| Crystal | System | Method | Remark | Result |
|---|---|---|---|---|
| amorphous Si3N4 with 4.3 NH2 and 4.3 NH per nm² | reaction RuCpEt(CO)2 → RuC9H10O2* (in which the surface's Si-N bond parts; RuCpEt(CO)2 = dicarbonyl(cyclopentadienyl)(ethyl)ruthenium) at a full inhibitor layer of acetylacetone (enol) (bound by Hacac + NH2* → C5H7O2* + NH3; 3.4 per nm²), 1.16 nm² cell, gas at 10 Pa | transition-state theory on r2SCAN+rVV10 | not checked against measurements; from a constrained structure, not a true saddle; its edge-sharing tetrahedra may be unusually reactive; one patch of a glass that a learned potential made; the slab has a lower form; with estimated vibrations | log10 of the pre-exponential factor for the reaction from the adsorbed state in s⁻¹ at 250 °C 11.4; log10 k_fwd (k_fwd in s⁻¹, adsorbed reactant) at 250 °C -40.2 |
| methylated a-SiO2 (SiOCH model) with 2.8 Si-CH3 and 1.4 OH per nm² | reaction Ru(tmm)(CO)3 → Ru(tmm)(CO)2* + CO (Ru(tmm)(CO)3 = tricarbonyl(trimethylenemethane)ruthenium), 1.45 nm² cell, gas at 10 Pa | transition-state theory on r2SCAN+rVV10 | this method missed its lab check on sticking probabilities; one patch of a glass that a learned potential made; the slab may have a lower form; with estimated vibrations | log10 of the pre-exponential factor for the reaction from the adsorbed state in s⁻¹ at 250 °C 13.0; log10 k_fwd (k_fwd in s⁻¹, adsorbed reactant) at 250 °C -4.3 |
| Si(100)-(2×1), with one H on each dimer atom | reaction B2H6 → B2H5* + H* (opening one of the surface's Si-Si bonds), 1.18 nm² cell, gas at 10 Pa | transition-state theory on r2SCAN+rVV10 | this method missed its lab check on sticking probabilities; a lower path may exist; with estimated vibrations | log10 of the pre-exponential factor for the reaction from the adsorbed state in s⁻¹ at 250 °C 12.5; log10 k_fwd (k_fwd in s⁻¹, adsorbed reactant) at 250 °C -15.3 |
| clean W(110) surface | reaction [C6H5N]H* + Mo(NMe2)4 → [C6H5N]Mo(NMe2)3* + HNMe2 (Mo(NMe2)4 = tetrakis(dimethylamido)molybdenum) at a full inhibitor layer of aniline (bound by aniline → C6H6N* + ½ H2; 2.0 per nm²), 1.48 nm² cell, gas at 10 Pa | transition-state theory on r2SCAN+rVV10 | not checked against measurements; with estimated vibrations | log10 of the pre-exponential factor for the reaction from the adsorbed state in s⁻¹ at 250 °C 8.6; log10 k_fwd (k_fwd in s⁻¹, adsorbed reactant) at 250 °C 0.4 |
| clean Cu(111) surface | reaction aniline → C6H6N* + H* (by C-H scission), 0.88 nm² cell, gas at 10 Pa | transition-state theory on r2SCAN+rVV10 | this method missed its lab check on sticking probabilities; with estimated vibrations | log10 of the pre-exponential factor for the reaction from the adsorbed state in s⁻¹ at 250 °C 12.7; log10 k_fwd (k_fwd in s⁻¹, adsorbed reactant) at 250 °C -0.1 |
| amorphous Al2O3 with 7.2 OH per 100 Å² of surface | reaction [C4H12NSi]* + Mo(CO)6 → [C4H12NSi]Mo(CO)5* + CO at a full inhibitor layer of bis(dimethylamino)dimethylsilane (bound by SiMe2(NMe2)2 + H* → SiC4H12N* + C2H7N; 1.8 per nm²), 1.11 nm² cell, gas at 10 Pa | transition-state theory on r2SCAN+rVV10 | not checked against measurements; an unconfirmed saddle; one patch of a glass that a learned potential made; the slab has a lower form; with estimated vibrations | log10 of the pre-exponential factor for the reaction from the adsorbed state in s⁻¹ at 250 °C 11.6; log10 k_fwd (k_fwd in s⁻¹, adsorbed reactant) at 250 °C -6.4 |
| bare C54-TiSi2(001) slab | reaction MoO2Cl2 → MoO2Cl2* (between the inhibitors) at a full inhibitor layer of pyridine (bound by pyridine → C5H4N* + H*; 3.8 per nm²), 1.57 nm² cell, gas at 10 Pa | transition-state theory on r2SCAN+rVV10 | not checked against measurements; a lower path may exist; from a constrained structure, not a true saddle; the adsorbed precursor is ionized, so this holds only at about one per cell; the slab has a lower form; the top may be a constrained point on the way into the layer; with estimated vibrations | log10 of the pre-exponential factor for the reaction from the adsorbed state in s⁻¹ at 400 °C 12.2; log10 k_fwd (k_fwd in s⁻¹, adsorbed reactant) at 400 °C 10.2 |
| clean Mo(110) surface | reaction AlEt3 → AlEt2* + Et* (AlEt3 = triethylaluminium) at a full inhibitor layer of aniline (bound by aniline → C6H6N* + ½ H2; 2.6 per nm²), 1.54 nm² cell, gas at 10 Pa | transition-state theory on r2SCAN+rVV10 | not checked against measurements; an upper limit; from a constrained structure, not a true saddle; the inhibitors move aside, over an unknown barrier; the true top may be higher; with estimated vibrations | log10 of the pre-exponential factor for the reaction from the adsorbed state in s⁻¹ at 250 °C 13.0; log10 k_fwd (k_fwd in s⁻¹, adsorbed reactant) at 250 °C -15.4 |
| clean TiN(100) surface | reaction BuCHCH2 → C6H11* + H* (by C-H scission, with the H going to the surface's N; BuCHCH2 = 1-hexene), 1.16 nm² cell, gas at 10 Pa | transition-state theory on r2SCAN+rVV10 | this method missed its lab check on sticking probabilities; crowded by its periodic images; with estimated vibrations | log10 of the pre-exponential factor for the reaction from the adsorbed state in s⁻¹ at 250 °C 12.7; log10 k_fwd (k_fwd in s⁻¹, adsorbed reactant) at 250 °C 3.5 |
| bare Ru(0001) | reaction HexSH → C6H13S* + H* (by S-H scission; HexSH = hexanethiol), 1.01 nm² cell, gas at 10 Pa | transition-state theory on r2SCAN+rVV10 | this method missed its lab check on sticking probabilities; a lower path may exist; with estimated vibrations | log10 of the pre-exponential factor for the reaction from the adsorbed state in s⁻¹ at 250 °C 12.8; log10 k_fwd (k_fwd in s⁻¹, adsorbed reactant) at 250 °C 10.9 |
| Cu2O(100) with 5.6 bridging OH per nm² (a model of copper's native oxide) | reaction [C4H9S]* + MoCl5 → Cl* + [C4H9S]MoCl4 at a full inhibitor layer of butanethiol (bound by BuSH + OH* → C4H9S* + H2O; 5.6 per nm²), less one molecule per cell,, 1.43 nm² cell, gas at 10 Pa | transition-state theory on r2SCAN+rVV10 | not checked against measurements; from a constrained structure, not a true saddle; the products lie above the transition state; with estimated vibrations | log10 of the pre-exponential factor for the reaction from the adsorbed state in s⁻¹ at 400 °C 13.2; log10 k_fwd (k_fwd in s⁻¹, adsorbed reactant) at 400 °C 4.0 |
| amorphous WO3 with 4.1 OH per nm² (a model of tungsten's native oxide) | reaction HfCpCl3 → Hf(C5H5)Cl2* + Cl* (HfCpCl3 = trichloro(cyclopentadienyl)hafnium), 1.46 nm² cell, gas at 10 Pa | transition-state theory on r2SCAN+rVV10 | this method missed its lab check on sticking probabilities; one patch of a glass that a learned potential made; with estimated vibrations | log10 of the pre-exponential factor for the reaction from the adsorbed state in s⁻¹ at 250 °C 11.5; log10 k_fwd (k_fwd in s⁻¹, adsorbed reactant) at 250 °C 0.2 |
| amorphous HfO2 with 6.7 OH per 100 Å² of surface | reaction O-H* + Hf(MeCp)2Me(OMe) → O-Hf(MeCp)2(OMe)* + CH4 (Hf(MeCp)2Me(OMe) = methoxo(methyl)bis(methylcyclopentadienyl)hafnium) at a full inhibitor layer of bis(dimethylamino)dimethylsilane (bound by SiMe2(NMe2)2 + H* → SiC4H12N* + C2H7N; 1.7 per nm²), less one molecule per cell,, 1.19 nm² cell, gas at 10 Pa | transition-state theory on r2SCAN+rVV10 | not checked against measurements; a spectator ligand has slipped on or left its metal; one patch of a glass that a learned potential made; with estimated vibrations | log10 of the pre-exponential factor for the reaction from the adsorbed state in s⁻¹ at 250 °C 10.1; log10 k_fwd (k_fwd in s⁻¹, adsorbed reactant) at 250 °C -5.1 |